DFT results

| formula | space group | method | remark | M$_{tot}$ per f.u. [μ_B] | maximum atomic magnetic moment μ$_{max}$ [μ_B] | lab value |
|---|---|---|---|---|---|---|
| vanadous chloride | C2/m, no. 12 | r2SCAN+rVV10//rev-vdW-DF2 | open d shells are described poorly without a U; only collinear orders in a small cell were searched | 0.00 | 2.58 | - |
| C14 TiZn2 | P63/mmc | optB88-vdW//rev-vdW-DF2 | only collinear orders in a small cell were searched | 1.17 | 1.04 | - |
| corundum V2O3 | R-3c | r2SCAN+rVV10//rev-vdW-DF2 | open d shells are described poorly without a U; a lower electronic state may exist; only collinear orders in a small cell were searched | 0.00 | 1.59 | ordered moment 1.2 μB (for V) |
| Ni$_{2}$H | P-3m1, no. 164 | rev-vdW-DF2 | only collinear orders in a small cell were searched | 0.29 | 0.14 | - |
| tungsten trichloride | R-3, no. 148 | RPBE//rev-vdW-DF2 | has imaginary modes; open d shells are described poorly without a U; only collinear orders in a small cell were searched | 0.00 | 0.39 | - |
| cobaltous oxide | R3m, no. 160 | r2SCAN+rVV10//rev-vdW-DF2 | has imaginary modes; open d shells are described poorly without a U; only collinear orders in a small cell were searched | 0.00 | 2.44 | CoO (rock salt, Fm-3m): ordered moment 3.8 μB (for Co) |
| titanous fluoride | Pm-3m, no. 221 | r2SCAN+rVV10//rev-vdW-DF2 | open d shells are described poorly without a U; only collinear orders in a small cell were searched | 1 | 0.91 | - |
| Sc7Cl12 | R-3 | rev-vdW-DF2 | has imaginary modes; open d shells are described poorly without a U; only collinear orders in a small cell were searched | 4.74 | 0.68 | - |
| Magnéli phase Ti$_{5}$O$_{9}$ | - | rev-vdW-DF2 | open d shells are described poorly without a U; only collinear orders in a small cell were searched | 0.86 | 0.28 | - |